DFT results

r2SCAN+rVV10 predicts that Pd2InTe3 [P-3m1] has a Pd 4d partial density of states at the Fermi level per eV per Pd atom of 0.29, an In 5s partial density of states at the Fermi level per eV per In atom of 0.12, an In 5p partial density of states at the Fermi level per eV per In atom of 0.33, a Te 5s partial density of states at the Fermi level per eV per Te atom of 0.046 and a Te 5p partial density of states at the Fermi level per eV per Te atom of 0.36.

DFT-r2SCAN predicts that SrMnPdAs2 [I-4m2] has a Sr 4d partial density of states at the Fermi level per eV per Sr atom of 0.19, a Mn 3d partial density of states at the Fermi level per eV per Mn atom of 0.36, a Pd 4d partial density of states at the Fermi level per eV per Pd atom of 0.36, an As 4s partial density of states at the Fermi level per eV per As atom of 0.027 and an As 4p partial density of states at the Fermi level per eV per As atom of 0.44.

DFT-r2SCAN gives Hf3Ni2RhGa3 [P-62m] a Hf 5d partial density of states at the Fermi level per eV per Hf atom of 0.49, a Ni 3d partial density of states at the Fermi level per eV per Ni atom of 0.28, a Rh 4d partial density of states at the Fermi level per eV per Rh atom of 0.40, a Ga 4s partial density of states at the Fermi level per eV per Ga atom of 0.011 and a Ga 4p partial density of states at the Fermi level per eV per Ga atom of 0.23.

r2SCAN+rVV10 predicts that Ba2SrLaS4 [P2/m] has a Ba 5d partial density of states at the Fermi level per eV per Ba atom of 0.45, a Sr 4d partial density of states at the Fermi level per eV per Sr atom of 0.21, a La 5d partial density of states at the Fermi level per eV per La atom of 0.67, a La 4f partial density of states at the Fermi level per eV per La atom of 0.091 and a S 3p partial density of states at the Fermi level per eV per S atom of 0.028.

DFT-r2SCAN predicts that Hf2CBi [P6_3/mmc] has a Hf 5d partial density of states at the Fermi level per eV per Hf atom of 0.49, a C 2p partial density of states at the Fermi level per eV per C atom of 0.064, a Bi 6s partial density of states at the Fermi level per eV per Bi atom of 0.018 and a Bi 6p partial density of states at the Fermi level per eV per Bi atom of 0.52.

DFT-r2SCAN gives Cu12Au3Zn [P4/mmm] a Cu 3d partial density of states at the Fermi level per eV per Cu atom of 0.095, an Au 5d partial density of states at the Fermi level per eV per Au atom of 0.090 and a Zn 3d partial density of states at the Fermi level per eV per Zn atom of 0.010.

DFT-r2SCAN predicts that ordered Ta0.5Nb2.5Sn [P-4m2] has a Ta 5d partial density of states at the Fermi level per eV per Ta atom of 1.29, a Nb 4d partial density of states at the Fermi level per eV per Nb atom of 1.34, a Sn 5s partial density of states at the Fermi level per eV per Sn atom of 0.030 and a Sn 5p partial density of states at the Fermi level per eV per Sn atom of 0.29.

DFT-r2SCAN predicts that Ca4RhPd2 [R-3m] has a Ca 3d partial density of states at the Fermi level per eV per Ca atom of 0.23, a Rh 4d partial density of states at the Fermi level per eV per Rh atom of 0.34 and a Pd 4d partial density of states at the Fermi level per eV per Pd atom of 0.036.

r2SCAN+rVV10 gives MnTaTe4 [P-3m1] a Mn 3d partial density of states at the Fermi level per eV per Mn atom of 0.21, a Ta 5d partial density of states at the Fermi level per eV per Ta atom of 1.32, a Te 5s partial density of states at the Fermi level per eV per Te atom of 0.011 and a Te 5p partial density of states at the Fermi level per eV per Te atom of 0.29.

r2SCAN+rVV10 gives Cs3Pb2CeSe6 [C2/m] a Pb 6s partial density of states at the Fermi level per eV per Pb atom of 0.53, a Pb 6p partial density of states at the Fermi level per eV per Pb atom of 0.020, a Ce 5d partial density of states at the Fermi level per eV per Ce atom of 0.19, a Ce 4f partial density of states at the Fermi level per eV per Ce atom of 0.85 and a Se 4p partial density of states at the Fermi level per eV per Se atom of 0.72.

DFT-r2SCAN predicts that MgTaPt2 [Pmm2] has a Ta 5d partial density of states at the Fermi level per eV per Ta atom of 1.07 and a Pt 5d partial density of states at the Fermi level per eV per Pt atom of 0.25.

DFT-r2SCAN predicts that Ba2MgAu3As4 [P-4m2] has a Ba 5d partial density of states at the Fermi level per eV per Ba atom of 0.11, an Au 5d partial density of states at the Fermi level per eV per Au atom of 0.11, an As 4s partial density of states at the Fermi level per eV per As atom of 0.020 and an As 4p partial density of states at the Fermi level per eV per As atom of 0.29.

DFT-r2SCAN gives PtAlCrO6 [P4_2nm] a Pt 5d partial density of states at the Fermi level per eV per Pt atom of 0.10, an Al 3p partial density of states at the Fermi level per eV per Al atom of 0.004, a Cr 3d partial density of states at the Fermi level per eV per Cr atom of 0.26 and an O 2p partial density of states at the Fermi level per eV per O atom of 0.069.

DFT-r2SCAN predicts that Au4InGe [C2/m] has an Au 5d partial density of states at the Fermi level per eV per Au atom of 0.080, an In 5s partial density of states at the Fermi level per eV per In atom of 0.091, an In 5p partial density of states at the Fermi level per eV per In atom of 0.36, a Ge 4s partial density of states at the Fermi level per eV per Ge atom of 0.079 and a Ge 4p partial density of states at the Fermi level per eV per Ge atom of 0.42.

DFT-r2SCAN gives TaNb3C2As2 [P3m1] a Ta 5d partial density of states at the Fermi level per eV per Ta atom of 0.43, a Nb 4d partial density of states at the Fermi level per eV per Nb atom of 0.54, a C 2p partial density of states at the Fermi level per eV per C atom of 0.077, an As 4s partial density of states at the Fermi level per eV per As atom of 0.015 and an As 4p partial density of states at the Fermi level per eV per As atom of 0.15.

DFT-r2SCAN gives NiPd2Al3 [P4/mmm] a Ni 3d partial density of states at the Fermi level per eV per Ni atom of 0.43, a Pd 4d partial density of states at the Fermi level per eV per Pd atom of 0.20 and an Al 3p partial density of states at the Fermi level per eV per Al atom of 0.27.

DFT-r2SCAN predicts that Mg2CoIrGe2 [Ibam] has a Co 3d partial density of states at the Fermi level per eV per Co atom of 0.78, an Ir 5d partial density of states at the Fermi level per eV per Ir atom of 0.36, a Ge 4s partial density of states at the Fermi level per eV per Ge atom of 0.047 and a Ge 4p partial density of states at the Fermi level per eV per Ge atom of 0.42.

r2SCAN+rVV10 predicts that K3SrCe2S6 [C2/m] has a Sr 4d partial density of states at the Fermi level per eV per Sr atom of 0.011, a Ce 5d partial density of states at the Fermi level per eV per Ce atom of 0.004, a Ce 4f partial density of states at the Fermi level per eV per Ce atom of 5.35 and a S 3p partial density of states at the Fermi level per eV per S atom of 0.004.

DFT-r2SCAN gives Ti2Ni3In2 [R-3m] a Ti 3d partial density of states at the Fermi level per eV per Ti atom of 0.57, a Ni 3d partial density of states at the Fermi level per eV per Ni atom of 0.39, an In 5s partial density of states at the Fermi level per eV per In atom of 0.075 and an In 5p partial density of states at the Fermi level per eV per In atom of 0.096.

DFT-r2SCAN gives FeCo [C2/m] a Fe 3d partial density of states at the Fermi level per eV per Fe atom of 0.34 and a Co 3d partial density of states at the Fermi level per eV per Co atom of 0.45.

DFT-r2SCAN predicts that type-I clathrate Sr4Si23 has a Sr 4d partial density of states at the Fermi level per eV per Sr atom of 0.56 and a Si 3p partial density of states at the Fermi level per eV per Si atom of 0.27.

DFT-r2SCAN predicts that Pt4Si [I4/m] has a Pt 5d partial density of states at the Fermi level per eV per Pt atom of 0.44 and a Si 3p partial density of states at the Fermi level per eV per Si atom of 0.20.

DFT-r2SCAN predicts that Ca2NiSn2 [C2/m] has a Ca 3d partial density of states at the Fermi level per eV per Ca atom of 0.31, a Ni 3d partial density of states at the Fermi level per eV per Ni atom of 0.62, a Sn 5s partial density of states at the Fermi level per eV per Sn atom of 0.024 and a Sn 5p partial density of states at the Fermi level per eV per Sn atom of 0.46.

DFT-r2SCAN predicts that Sc2MgZrC [P4/mmm] has a Sc 3d partial density of states at the Fermi level per eV per Sc atom of 0.77, a Zr 4d partial density of states at the Fermi level per eV per Zr atom of 0.98 and a C 2p partial density of states at the Fermi level per eV per C atom of 0.061.